formula & space group & method & bulk modulus [GPa] \\
\hline
GaVO3 & P21/m & r2SCAN+U & 113 \\